CsLaZnS3 (Cmcm)
functional: r²SCAN+rVV10
minimum CB to CB+1 separation ΔE_min around the CBM: 0.09 eV
effective electron mass mn* in the direction of lowest mass: 0.36 m_0
largest principal value of the conduction-band effective mass tensor: 6.21 m_0
energy separation between the CBM and the opposite-spin conduction band edge: 0.00 eV
energy separation to the next conduction band at the CBM: 0.47 eV
minimum splitting between the top two valence bands near the VBM: 0.00 eV

Li4Sr3Si2N6 (C2/m, no. 12)
functional: r²SCAN+rVV10
minimum CB to CB+1 separation ΔE_min around the CBM: 0.91 eV
effective electron mass mn* in the direction of lowest mass: 0.33 m_0
largest principal value of the conduction-band effective mass tensor: 3.51 m_0
energy separation between the CBM and the opposite-spin conduction band edge: 0.00 eV
energy separation to the next conduction band at the CBM: 1.48 eV
minimum splitting between the top two valence bands near the VBM: 0.19 eV

BiGa2S4 (P4/nnc, no. 126)
functional: r²SCAN+rVV10
minimum CB to CB+1 separation ΔE_min around the CBM: 0.00 eV
effective electron mass mn* in the direction of lowest mass: 1.88 m_0
largest principal value of the conduction-band effective mass tensor: 3.68 m_0
energy separation between the CBM and the opposite-spin conduction band edge: 0.00 eV
energy separation to the next conduction band at the CBM: 0.15 eV
minimum splitting between the top two valence bands near the VBM: 0.00 eV

Ge4Se9 (Pca2_1, no. 29)
functional: r²SCAN+rVV10
minimum CB to CB+1 separation ΔE_min around the CBM: 0.03 eV
effective electron mass mn* in the direction of lowest mass: 0.46 m_0
largest principal value of the conduction-band effective mass tensor: 1.78 m_0
energy separation between the CBM and the opposite-spin conduction band edge: 0.00 eV
energy separation to the next conduction band at the CBM: 0.07 eV
minimum splitting between the top two valence bands near the VBM: 0.00 eV

ZnBeSe2 (I-42d)
functional: r²SCAN+rVV10
minimum CB to CB+1 separation ΔE_min around the CBM: 0.09 eV
effective electron mass mn* in the direction of lowest mass: 0.30 m_0
largest principal value of the conduction-band effective mass tensor: 0.87 m_0
energy separation between the CBM and the opposite-spin conduction band edge: 0.00 eV
energy separation to the next conduction band at the CBM: 0.09 eV
minimum splitting between the top two valence bands near the VBM: 0.00 eV

K2TeS3 (P-3)
functional: r²SCAN+rVV10
minimum CB to CB+1 separation ΔE_min around the CBM: 0.00 eV
effective electron mass mn* in the direction of lowest mass: 2.35 m_0
largest principal value of the conduction-band effective mass tensor: 2.68 m_0
energy separation between the CBM and the opposite-spin conduction band edge: 0.00 eV
energy separation to the next conduction band at the CBM: 0.13 eV
minimum splitting between the top two valence bands near the VBM: 0.19 eV

CaGeSe2 (P2_1/c, no. 14)
functional: r²SCAN+rVV10
minimum CB to CB+1 separation ΔE_min around the CBM: 0.05 eV
effective electron mass mn* in the direction of lowest mass: 0.12 m_0
largest principal value of the conduction-band effective mass tensor: 0.52 m_0
energy separation between the CBM and the opposite-spin conduction band edge: 0.00 eV
energy separation to the next conduction band at the CBM: 0.24 eV
minimum splitting between the top two valence bands near the VBM: 0.02 eV

α-gadolinium molybdate
functional: r²SCAN+U+rVV10
minimum CB to CB+1 separation ΔE_min around the CBM: 0.00 eV
effective electron mass mn* in the direction of lowest mass: 1.64 m_0
largest principal value of the conduction-band effective mass tensor: 6.10 m_0
energy separation between the CBM and the opposite-spin conduction band edge: 0.06 eV
energy separation to the next conduction band at the CBM: 0.11 eV
minimum splitting between the top two valence bands near the VBM: 0.00 eV